Simulation summary

When a free-standing (100) film of 6 cation layers cut from cubic (Fm-3m) HfO2 (with 1 H2O taken up on each face per 25 Å² cell) is calculated with r2SCAN+rVV10 (remark: not checked against measurements; the film left that phase as it relaxed, and what it became depends on the search), the average bond length d_avg in cation layer 1 from the surface (mean of both sides of the slab) is 2.102 Å, the average bond length d_avg in cation layer 2 from the surface (mean of both sides of the slab) is 2.127 Å and the average bond length d_avg in cation layer 3 from the surface (mean of both sides of the slab) is 2.131 Å.

When a substrate-free film of 6 cation layers cut parallel to (001) from crystalline TiO2 of the α-PbO2 structure type (Pbcn) (2×1 slab supercell, top and bottom each binding 5 H2O per 50 Å² cell, (hkl) in the 4.5 × 5.5 × 4.9 Å setting) is calculated with r2SCAN+rVV10 (remark: not checked against measurements), the average bond length d_avg in cation layer 1 from the surface (mean of both sides of the slab) is 1.937 Å, the average bond length d_avg in cation layer 2 from the surface (mean of both sides of the slab) is 1.940 Å and the average bond length d_avg in cation layer 3 from the surface (mean of both sides of the slab) is 1.941 Å.

When an isolated ZnO(11-20) slab of 10 cation planes built from the P6_3mc wurtzite phase (per face and per 29 Å² cell: 1 O exchanged, each for 2 Cl) is calculated with r2SCAN+rVV10 (remark: not checked against measurements), the average bond length d_avg in cation layer 1 from the surface (mean of both sides of the slab) is 2.117 Å, the average bond length d_avg in cation layer 2 from the surface (mean of both sides of the slab) is 1.989 Å, the average bond length d_avg in cation layer 3 from the surface (mean of both sides of the slab) is 1.975 Å, the average bond length d_avg in cation layer 4 from the surface (mean of both sides of the slab) is 1.968 Å and the average bond length d_avg in cation layer 5 from the surface (mean of both sides of the slab) is 1.970 Å.

When a free-standing (100) slab of tetragonal (P42/nmc) Hf0.5Zr0.5O2 with 8 cation layers (alternating Hf/Zr planes, 2 Cl substituting for each of 1 O per 37 Å² per side, indexed to a 3.6 × 3.6 × 5.2 Å cell) is calculated with r2SCAN+rVV10 (remark: not checked against measurements), the average bond length d_avg in cation layer 1 from the surface (mean of both sides of the slab) is 2.156 Å, the average bond length d_avg in cation layer 2 from the surface (mean of both sides of the slab) is 2.167 Å, the average bond length d_avg in cation layer 3 from the surface (mean of both sides of the slab) is 2.159 Å and the average bond length d_avg in cation layer 4 from the surface (mean of both sides of the slab) is 2.158 Å.